According to PBEsol, Fe5IrCo8 (Amm2) has a DOS near E$_F$ (about ±0.4 eV) of 1.210 states/eV per atom, a spin polarization near E$_F$ of -23.93 %, a highest spin magnetic moment among all atomic sites of 2.520 μB and a ΔH$_{mix}$ relative to Ir$_3$Co$_4$ (I4/mmm) and Fe$_3$Co$_4$ (I4/mmm) of -9.409 meV per atom.

At the HSE12 level, intermetallic NbNiAl$_2$ (#119) shows a DOS near E$_F$ (about ±0.4 eV) of 0.566 states/eV per atom.